DFT results

At the r²SCAN level, polar orthorhombic (Pca21) HfO2 with Sc on 6.25% of the cation sites and compensating vacancies on 1.56% of the O sites ((001) film at -3% biaxial strain, one quasi-random Hf30Sc2O63 cell, uniform polarization reversal with oxygen crossing the cation planes, through Pbcm) (remark: the same calculation in r2SCAN+rVV10 missed its lab check; real films switch at far lower fields) shows an intrinsic coercive field from the path's steepest slope (forward) of 20.7 MV/cm and an intrinsic coercive field from the path's steepest slope (backward) of 21.8 MV/cm.
According to GGA-PBEsol, substitutional Ti in cubic nickel (Ni) (Fm-3m) (remark: the same calculation in RPBE missed its lab check) has an isotropic principal value of the elastic dipole (positive if it expands the crystal) of 5.0 eV.
According to CCSD(T)//ωB97X-D3(BJ), the gas-phase dissociative electron attachment e⁻ + BCl2(OiPr) → BCl(OiPr)⁻ (as loosely held pieces) + Cl (remark: not checked against measurements) has a thermochemical threshold energy at 0 K of 3.88 eV.
According to r2SCAN with spin–orbit coupling, NiAs-type AuSn (r2SCAN lattice parameters and atomic positions) has a mean Fermi velocity of 11.9 ×10⁵ m/s.
According to one-shot HSE06 on r2SCAN+rVV10 orbitals and geometries, a slab model of the monoclinic HfO2 (011) surface (P21/c, free-standing, 8 cation layers) (1 substitutional (NH)_O per 37 Å² of each surface) (remark: not checked against measurements; sensitive to the arrangement of H; the k-mesh can miss a band edge) has an electron affinity (from the bulk band edge, mean of both faces) of 1.38 eV.
At the r2SCAN+rVV10 level, NF3 on clean CoSi2(111) with a Si-Co-Si trilayer termination (molecular adsorbate, areal density 0.91 nm⁻²) (remark: not checked against measurements; at best metastable, as a reacted form is lower in r2SCAN+rVV10) shows an adsorption energy (negative if bound) of -0.17 eV.
At the RPBE level, the (3 3 10)[1-10] STGB in C11b MoSi2 (remark: not checked against measurements) shows a grain boundary energy of 1.973 J/m².
According to r²SCAN, O at a vacancy trap on the Co sublattice of cubic cobalt monosilicide (CoSi) (P213) (O with 2 Si and 1 Co neighbors, including Co vacancy formation, chemical potentials from gaseous O2 for O and the pure element for Co) (remark: not checked against measurements) has a solution energy (without zero-point energy) of 0.77 eV and a solution energy (with zero-point energy) of 0.82 eV.
According to r²SCAN, an O atom (bonded to 3 In and 1 Zn; 3.52 Å from the defect) at an O vacancy (charge +2; the missing O was bonded to 4 In; nearest metals In at 2.1 Å, In at 2.3 Å, In at 2.3 Å, In at 2.6 Å and Zn at 3.0 Å) in amorphous In-Zn-O with In:Zn = 1:1 (remark: not checked against measurements; a learned potential made the glass; without the cell's charged background, about 0.2 eV higher per unit of positive charge; with the core hole its sign may differ) has an initial-state O 1s binding-energy shift (relative to its element's mean in the defect-free film) of 0.24 eV and an initial-state O 1s binding-energy shift (relative to the same atom without the defect) of -0.29 eV.
According to r2SCAN+rVV10//rev-vdW-DF2, c-CH2CH2CHCHCH2CHCHCH/Rh(111) (remark: the same calculation in rev-vdW-DF2 missed its lab check; the slab's lower magnetic state isn't used) has a formation energy (against CH4(g) and H2(g)) of 6.57 eV.
According to r²SCAN, interstitial In in rutile SnO2 (P42/mnm) (in the lowest form on its migration path) (remark: a rival form or path lies close; not checked against measurements) has a lowest principal value of the elastic dipole (positive if it expands the crystal) (charge +3, Fermi level at the valence band top) of 12.8 eV, a middle principal value of the elastic dipole (positive if it expands the crystal) (charge +3, Fermi level at the valence band top) of 19.7 eV and a highest principal value of the elastic dipole (positive if it expands the crystal) (charge +3, Fermi level at the valence band top) of 28.1 eV.
According to r2SCAN+rVV10, the reaction MoO2Cl2 → MoOCl2* + O* at a full inhibitor layer of butanethiol (bound by BuSH → C4H9S* + ½ H2; 6.1 per nm²) on bare Co(0001) (1.47 nm² cell) (remark: the inhibitors move aside, over an unknown barrier) has a reacting Mo-O distance at the transition state of 2.79 Å and a reacting O-Co distance at the transition state of 1.92 Å.
At the HSE level, N on O's site in amorphous InGaZnO4 of low density (4.75 g/cm³) (Fermi level at the conduction band minimum, against ½N2 and ½O2) (remark: a learned potential made the glass; not checked against measurements, and a related check on crystals missed) shows a standard deviation over sites of the formation energy (charge +1) of 0.48 eV and a standard deviation over sites of the formation energy (charge -1) of 0.32 eV.
According to scalar-relativistic LDA, a two-atom system of uncharged H and Si in free space (unrestricted formalism, lowest electronic state obtained) (remark: unlike r2SCAN's) has a net number of unpaired spins (0.5 Å apart) of 1.
According to r2SCAN+rVV10//rev-vdW-DF2, Zn(C2H5)F on Ir(111) (remark: the same calculation in rev-vdW-DF2 missed its lab check; some starts fell apart, so it may be short-lived) has an adsorption energy (negative if bound) of -1.76 eV and a formation energy (against Zn(s), CH4(g), HF(g) and H2(g)) of 0.34 eV.
According to RPBE on r2SCAN geometries, an added Ir atom in a-Cu50Ta50 (relaxed from the largest voids, site-averaged) (remark: not checked against measurements; a learned potential made the glass; other atoms move most in some hops) has a solution energy at the easiest hop's saddle (against bulk Ir) of 0.89 eV.